| formula | case | theory | remark | segregation energy from a substitutional site in bulk TiSi2 (negative if bound) [eV] |
|---|---|---|---|---|
| Al on the Ti site at the (131) twin boundary in C54 TiSi2 | substituting on the most compressed Ti site, one solute atom per 0.73 nm², with a the shortest axis and c the longest | DFT-r2SCAN | not checked against measurements | 0.22 |